According to r²SCAN+rVV10, unsupported defect-free hexagonal BL SiO2 carrying a single nitrogen atom (remark: not checked against measurements) has a further energy gain over its best ordinary site (at a site where it displaces an atom of the sheet, at coarser settings) of 0.26 eV.

According to RPBE at r²SCAN's lattice, a Si interstitial (Si_i) in 4H-SiC (P6_3mc) (4H polytype, charge 0, Cs symmetry, local vibrational mode: the 2nd highest of 4 found about its light atoms, mainly a stretch of Si-Si, in a phonon gap) (remark: its lab check passed, but had no case like this; further local modes may be missing) has a harmonic vibrational wavenumber of 703 1/cm.

At the HSE06-D3//r²SCAN+rVV10 level, SiMe2(NMe2)2 adsorbed on bare β-Ga2O3(010) (not dissociated, surface concentration 0.73E14 cm-2) (remark: not checked against measurements; the surface is metastable, as it has a lower form; at best metastable, as a reacted form is lower in r2SCAN+rVV10) shows an E_ad (negative values indicate attraction to the surface) of -2.64 eV.

At the rev-vdW-DF2 level, the reaction Ti(CH3)(Cp)* → Ti(CH3)* + (Cp)* on Si-terminated C49-TiSi2(021) (axes a < c < b) (remark: a much lower path may exist; DFT didn't follow the whole path) shows a breaking Ti-C bond distance at the TS of 2.67 Å, a modulus of the imaginary harmonic frequency of the transition structure on a rigid slab of 52 1/cm, a net QTAIM charge on the adsorbate in the transition state of 0.27 e and a ZPVE correction to the forward barrier height of -0.13 eV.

At the HSE06-D3//r²SCAN+rVV10 level, LaCp3 adsorbed on α-cristobalite SiO2(101) with 4.9 single silanols per nm² (coverage 0.61 per nm², intact) (remark: the same calculation in r2SCAN+rVV10 missed its lab check) shows an E_ad (negative values indicate attraction to the surface) of -1.66 eV.

At the HSE06 at r²SCAN's lattice level, a pair made of O-site C and Al-site Zr (CO–ZrAl) in sapphire (Al2O3) (charge -1, C1 symmetry, local vibrational mode: the highest of 2) (remark: its lab check passed, but had no case like this) shows a harmonic vibrational wavenumber of 1049 1/cm.

According to scalar-relativistic PBE0, the sulfur–hafnium neutral-atom pair in isolation (lowest electronic state found, relative to the separated-atom limit) (remark: not checked against measurements; lacks spin-orbit coupling, which matters here) has an E_int at R = 1.5 Å of 9.702 eV, an E_int at R = 1.6 Å of 3.567 eV, an E_int at R = 1.8 Å of -3.198 eV and an E_int at R = 2 Å of -5.704 eV.

At the PBEsol + Landauer transport level, C substituting for Si at the Σ5 (310)[001] symmetric tilt grain boundary in fluorite CoSi2 (GB solute coverage = 1.12 atoms nm⁻²) (remark: the same calculation in r2SCAN missed its lab check on pure metals' clean boundaries; a lower structure may exist; may not be converged) shows an additional specific resistance due to the solute of 0.39 fΩ m², a RA of 2.62 fΩ m², a mean electron reflection probability of 67.9 % and a Landauer–Büttiker conductance per unit area of 0.2593 ×10¹⁵ S/m².